DFT-r2SCAN predicts that the (114) CuGa3As2Te2 surface (P-4m2) (remark: on (114), C next to Ga, O to As) has an energy barrier for dissociating gaseous CO2 on the surface (r²SCAN) of 2.238 eV. DFT-r2SCAN gives the (111) Ba3Ge5 surface (Cmcm) (remark: on (111), with the saddle 0.49 eV below the gas) an energy barrier for dissociating gaseous CO2 on the surface (r²SCAN) of 0.00 eV. DFT-r2SCAN gives the (001) TiTa6W5 surface (Immm) (remark: on the TiTa2W side of (001), with the saddle 2.97 eV below the gas) an energy barrier for dissociating gaseous CO2 on the surface (r²SCAN) of 0.00 eV. the study of a molecule's splitting in DFT (r²SCAN, on a path from the gas that only a learned potential relaxed) gives the (102) Er2Cu3Si surface (Pmm2) (remark: on the CuSi side of (102)) an energy barrier for dissociating gaseous CO2 on the surface (r²SCAN) of 0.00 eV. DFT-r2SCAN gives the (011) HfZnAl surface (Imma) (remark: on the Hf side of (011), with the saddle 2.35 eV below the gas) an energy barrier for dissociating gaseous CO2 on the surface (r²SCAN) of 0.00 eV. DFT-r2SCAN predicts that the (40-1) NbW4 surface (C2/m) (remark: on (40−1), with the saddle 1.83 eV below the gas) has an energy barrier for dissociating gaseous CO2 on the surface (r²SCAN) of 0.00 eV. DFT-r2SCAN gives the (11-20) hexagonal nickel monotelluride surface (remark: on (11−20), next to Ni) an energy barrier for dissociating gaseous CO2 on the surface (r²SCAN) of 1.925 eV, a dissociation barrier of adsorbed CO2 (r2SCAN) of 2.00 eV, an E_TS(CO2 dissociation, r²SCAN) of 1.92 eV and a DFT-r2SCAN energy of side-by-side CO2 dissociation products of 1.28 eV.